DFT results

formula & symmetry & functional & work function Φ [eV] \\
\hline
(30-31) hexagonal BaSn3 surface & P63/mmc, hexagonal & r2SCAN & 3.1 \\